Computed values

Q: What does SOGGA give for Li4TeSeO8 (space group P2221) (remark: doubtful: it includes the strain energy of another functional's geometry)?
A: The excess enthalpy over a mechanical mixture of P4122 Li<sub>2</sub>TeO<sub>4</sub> and P4122 Li<sub>2</sub>SeO<sub>4</sub> is 6.951 meV per atom.